DFT results

Formula	Space group	Case	Theory	Remark	E_surf [J/m2]
La₂Au	Pnma	(001) facet, 4.7 Å thick layer	hybrid DFT (HSE06)	doubtful: it includes the strain energy of another functional's geometry	0.73
Pt₅Ag	P4/mmm	(110) facet, 7.8 Å thick layer	hybrid DFT (HSE06)	doubtful: it includes the strain energy of another functional's geometry	1.74
Ag₄Al₇	C2/m	(001) facet, 13.1 Å thick layer	hybrid DFT (HSE06)	doubtful: it includes the strain energy of another functional's geometry	1.04
CaLa5	P4/mmm	(110) surface, 7.7 Å film	MACE-MPA-0 (machine-learned potential)	-	0.59
Ru5GeSi4	P4/mmm	(110) surface, 6.2 Å film	DFT (PBEsol)	-	1.90
CrBr₂	P4₂/mnm	(001) facet, 9.4 Å thick layer	SevenNet-0 (machine-learned potential)	-	0.46
ZrRuIrAl	F4̄3m	(110) facet, 8.8 Å thick layer	vdW-DF3-opt1	doubtful: it includes the strain energy of another functional's geometry	2.44
YAu₂Ga₂	P4/nmm	(100) facet, 10.6 Å thick layer	DFT (r2SCAN)	-	1.14
Sc₈Ta	I4/mmm	(001) facet, 4.5 Å thick layer	SOGGA	doubtful: it includes the strain energy of another functional's geometry	1.27
Ta2InSe2S2	Imm2	(100) surface, 8.5 Å film	PET-OMAD-S (machine-learned potential)	-	1.05
Nb₂Ti₃C₅	C2/m	(110) facet, 8.7 Å thick layer	DFT-LDA	doubtful: it includes the strain energy of another functional's geometry	4.08
AgInGeO4	I-4	(100) surface, 5.4 Å film	SevenNet-l3i5 (machine-learned potential)	-	0.65
CsH₂N	P2₁/m	(010) facet, 10.4 Å thick layer	DFT-LDA	doubtful: it includes the strain energy of another functional's geometry	0.23
Na₂TiO₃	C2/c	(001) facet, 10.0 Å thick layer	DFT (r2SCAN)	-	1.08
CoPdAu₂Sn₄	C2/m	(010) facet, 10.3 Å thick layer	hybrid DFT (HSE06)	doubtful: it includes the strain energy of another functional's geometry	1.00
LaFeF₆	Fm3̄m	(001) facet, 8.5 Å thick layer	hybrid DFT (HSE06)	-	0.47
BaAu₂Ga₂	I4/mmm	(100) facet, 6.8 Å thick layer	WC	doubtful: it includes the strain energy of another functional's geometry	0.95
Ti₂Pd₂In	P4/mbm	(100) facet, 11.0 Å thick layer	HISS	doubtful: it includes the strain energy of another functional's geometry	1.91
InGaSe3	Cc	(010) surface, 17.9 Å film	r²SCAN+D3(BJ)-ATM	-	0.46
TaIr	Pmma	(100) surface, 6.9 Å film	SevenNet-0 (machine-learned potential)	-	1.76
LaAg₃Sb₂	P3̄m1	(101̄0) facet, 12.0 Å thick layer	PBEsol+D3	doubtful: it includes the strain energy of another functional's geometry	1.34
NbMn₂ Laves phase	-	(101̄0) facet, 12.4 Å thick layer	SevenNet-l3i5 (machine-learned potential)	-	2.22
NiAgCu₂Al₆	P3m1	(112̄0) facet, 4.1 Å thick layer	PET-OMat-S (machine-learned potential)	-	1.07
BaMgPF	P4/nmm	(100) surface, 8.6 Å film	vdW-DF-C09	doubtful: it includes the strain energy of another functional's geometry	1.07
CaMnF6	C2/m	(100) surface, 7.8 Å film	optPBE-vdW	doubtful: it includes the strain energy of another functional's geometry	0.38
BaY₂Ag₃	P4/mmm	(110) facet, 7.9 Å thick layer	hybrid DFT (HSE06)	doubtful: it includes the strain energy of another functional's geometry	0.78
ordered LaP₀.₂Sb₀.₈	I4/mmm	(100) facet, 9.0 Å thick layer	PET-MAD-S 1.6 (machine-learned potential)	-	0.98
Sc₃Rh₄Zn	R3̄m	(101̄0) facet, 3.8 Å thick layer	PET-OMat-S (machine-learned potential)	-	1.72
MgZr₃Pt₂PdAl₂	Amm2	(010) facet, 6.2 Å thick layer	MACE-MPA-0 (machine-learned potential)	-	1.82
CaRuGa2	R-3m	(11-20) surface, 4.2 Å film	hybrid DFT (HSE06)	doubtful: it includes the strain energy of another functional's geometry	1.01
BaScAuSe₃	P2₁/m	(010) facet, 8.1 Å thick layer	DFT-LDA	doubtful: it includes the strain energy of another functional's geometry	0.59
Na₃CrO₄	I4̄2m	(100) facet, 7.5 Å thick layer	hybrid DFT (HSE06)	doubtful: it includes the strain energy of another functional's geometry	0.75